Computed values

- hafnium substituted for one aluminum atom 2.7 Å beneath the aluminum-terminated (110) surface of gamma TiAl, Miller indices refer to the four-atom cell: rev-vdW-DF2 (remark: this method missed its lab check on pure metals) substitution energy (Hf taken from solid Hf, Al returned to solid Al) 1.40 eV, segregation energy (from the like site 5.5 Å deep, negative if this site is favored) 0.03 eV